Simulation summary

r2SCAN+SOC gives CaCrO4 [I41/amd] a r2SCAN band gap with spin-orbit coupling of 2.60 eV.

r2SCAN shifted to the HSE06 gap predicts that RhSr₂BaO₅ [No. 71] has a lowest photon energy with direct absorption coefficient α_dir ≥ 10 μm⁻¹ of 1.76 eV and a limiting efficiency of a 0.5-micrometre-thick solar cell based on the direct absorption spectrum of 25.2 %.